Simulation summary

formula & space group & case & method & remark & result \\
\hline
adsorbed C$_{2}$H$_{4}$ → adsorbed CH$_{2}$CH + adsorbed H on η2-CuAl(001) with Al/Cu termination, lattice axes labelled so that b < c < a & - & - & harmonic transition-state theory on optB88-vdW//rev-vdW-DF2 & the same calculation in rev-vdW-DF2 missed its lab check on barriers & lg(k$_{fwd}$/s⁻¹) at 200 °C 0.5; lg(k$_{fwd}$/s⁻¹) at 300 °C 2.7; lg(k$_{fwd}$/s⁻¹) at 400 °C 4.3; lg(k$_{rev}$/s⁻¹) at 300 °C, site-normalised, unit coverages 8.0; common logarithm of the reaction probability per molecule striking the surface from the gas at 300 °C -1.5 \\
bare Rh(111) surface & - & N atom (bonded to H, and to 3 Rh of the surface) of intact adsorbed NH, adsorbed at a surface density of 1.01 × 10¹⁴ per cm² & r2SCAN on r2SCAN+rVV10 geometries & - & net Bader charge of the nitrogen atom in the ground state -0.96 e; Bader charge on core-ionised N, counting the hole's positive charge -1.08 e; Bader electrons gained by the adsorbate upon core-hole creation (overestimates the charge transfer) 0.94 \\
HZO (HfZrO$_{4}$) & Pc & substitutional platinum impurity at the hafnium site (PtHf), polar orthorhombic phase, Hf and Zr in alternate (001) planes, charge +1, spin 1/2, about C1 symmetry, nucleus: O with 1 Pt at 2.03 Å, 2 Zr at 2.13 to 2.28 Å and 1 Hf at 2.47 Å, 3.16 Å from the atom with the most spin & HSE06 hybrid DFT & - & ¹⁷O A$_{iso}$ -6.96 MHz; ¹⁷O anisotropic HFCC A$_{aniso}$ (A∥ = A$_{iso}$ + 2A_aniso) -6.77 MHz; eQV_zz/h at the ¹⁷O nucleus -6.48 MHz; nuclear quadrupole coupling asymmetry η 0.22; site spin magnetisation (Voronoi-cell integration) 0.037 electrons; l = 0 projected spin population in the atom's PAW sphere 0.001 electrons \\
the gas-phase dissociation PdCp(OH) → Pd(OH) + Cp & - & - & CCSD(T)//ωB97X-D3(BJ) & not checked against measurements; a ground state's spin is unsure & BDE(0 K) 2.43 eV \\
diamond cubic Si & Fd-3m & S on Si's site next to S on Si's site, net spin 0 μB at charge +2 and 1 μB at charge +1 & r2SCAN meta-GGA & depends on the cell's size; such energies were too low in their lab check & vertical emission energy for radiative electron capture at charge state +2 0.32 eV; vertical optical transition energy for electron ionization at q = +1 0.36 eV; vertical emission energy for radiative capture of a hole by the defect in charge state +1 0.42 eV; vertical optical transition energy for hole ionization at q = +2 0.45 eV \\
low quartz (silica) & - & substitutional boron impurity at the silicon site adjacent to the lithium interstitial (B$_\text{Si}$–Li$_\text{i}$), charge -1, spin 1/2, about C1 symmetry, nucleus: O with 2 Si at 1.59 to 1.66 Å, 1.66 Å from the atom with the most spin & r2SCAN on HSE06 geometries & this charge is never the stable one & eQV_zz/h at the ¹⁷O nucleus -5.24 MHz; site spin magnetisation (Voronoi-cell integration) 0.024 electrons \\
cadmium telluride (CdTe) & - & substitutional barium impurity at the cadmium site (BaCd), each chemical potential set to the energy per atom of the pure element & rev-vdW-DF2 with HSE06 band edges & not converged with the cell's size; not checked against measurements & midgap formation energy -1.56 eV; energetically most favorable charge state, Fermi level halfway between VBM and CBM 0.00 e \\
($\bar{1}$11)-oriented monoclinic ZrO$_{2}$ after surface hydroxylation (4.5 × 10¹⁴ OH/cm² in bridging sites) & - & C atom (bonded to 2 H, N and C; one of 3 alike) of intact adsorbed NEt3, adsorbed at a surface density of 0.75 × 10¹⁴ per cm² & PBEsol ΔSCF on r2SCAN+rVV10 geometries & its lab check passed, but had no case like this & C 1s binding energy (referenced to the vacuum level of the adsorbate-free surface, calibrated to one measured line) 290.37 eV \\
amorphous indium-zinc oxide (1:1 In:Zn) & - & O atom (bonded to 4 In; 2.93 Å from the defect) at interstitial H (charge -1; as a hydroxyl; nearest metals In at 2.6 Å, Zn at 2.6 Å, In at 2.6 Å, In at 2.9 Å and Zn at 2.9 Å) & HSE06 on r2SCAN geometries & such values missed their lab check; a learned potential made the glass; metals trap two of the electrons, and in HSE06 such forms are almost never as stable as charge +1; includes a lasting rearrangement of the glass & nuclear quadrupole coupling constant C_Q of ¹⁷O 1.98 MHz \\
bare monoclinic HfO2(001) & - & surface O atom (bonded to 2 Hf, and to Si of the adsorbate; 0.3 Å above the adsorbate-free surface's top heavy atom) beside reacted Si2Cl6 (split into Cl4Si2 (on O) and 2 × Cl (on Hf)), coverage 0.95 per nm² & r2SCAN on r2SCAN+rVV10 geometries & the surface is metastable, as it has a lower form; other products may be lower & net Bader charge of the oxygen atom in the ground state -1.50 e; Bader charge on core-ionised O, counting the hole's positive charge -0.89 e \\
a-In$_{2}$O$_{3}$ & - & O atom (bonded to 3 In; to 4 In without the defect; 3.61 Å from the defect) at an O vacancy holding one H (charge +1; as H on metal; the missing O was bonded to 3 In; nearest metals In at 2.1 Å, In at 2.2 Å, In at 2.3 Å, In at 3.1 Å and In at 3.2 Å) & r2SCAN meta-GGA & not checked against measurements; a learned potential made the glass; without the cell's charged background, about 0.2 eV higher per unit of positive charge; with the core hole its sign may differ & initial-state ΔBE(O 1s) vs. the O mean in the defect-free film -0.27 eV; O 1s binding energy shift in the initial-state approximation, relative to the same atom without the defect -0.40 eV \\
amorphous indium-zinc oxide (1:2 In:Zn) & - & O atom (bonded to 2 In and 2 Zn; 3.48 Å from the defect) at two interstitial H from a split H2 (charge 0; as one H on metal and a hydroxyl; the metals nearest to either H are Zn at 1.6 Å, Zn at 2.4 Å, Zn at 2.4 Å, Zn at 2.5 Å and In at 2.6 Å) & r2SCAN meta-GGA & not checked against measurements; a learned potential made the glass; with the core hole its sign may differ & initial-state ΔBE(O 1s) vs. the O mean in the defect-free film -0.01 eV; O 1s binding energy shift in the initial-state approximation, relative to the same atom without the defect 0.01 eV \\